Calculated properties

[DFT (r2SCAN)] low quartz (silicon(IV) oxide), hydrogen interstitial adjacent to a fluorine interstitial, net charge 0 e: O Bader charge (one atom, 3.3 Å from the defect center) = -1.61 e, O Bader charge (one atom, 3.4 Å from the defect center) = -1.62 e, Si Bader charge (one atom, 3.5 Å from the defect center) = 3.23 e, O Bader charge (one atom, 3.5 Å from the defect center) = -1.61 e, O Bader charge (one atom, 3.8 Å from the defect center) = -1.62 e, Si Bader charge (one atom, 4.0 Å from the defect center) = 3.23 e